Calculated properties

With HSE06-D3(BJ)//r2SCAN+rVV10, we obtain for the etch step (*O)3TiF + HF(g) + H2O(g) → (*O)2TiF2···*OH + H2O(g) (HF adding across the Ti-O back bond, with H2O as the proton's relay; Ti in place of the reacting Si atom) on α-cristobalite SiO2(101) with 4.9 single silanols per nm² (1.63 nm² cell) (remark: not checked against measurements; a better way to the gas may need less) an E_des of the gaseous product of 0.77 eV.

With r2SCAN+rVV10, we obtain for the reaction Ge2H6(g) + Cl* → GeH3* + GeH3Cl(g) (exchange with a surface group; the two bonds swap partners) at a surface Si atom on Si(001)-(2×1):Cl (A = 2.36 nm² per surface cell) (remark: not checked against measurements; includes a rearrangement after desorption; other bonds change too; the product isn't quite the equation's) a desorption energy of the volatile product of -0.15 eV.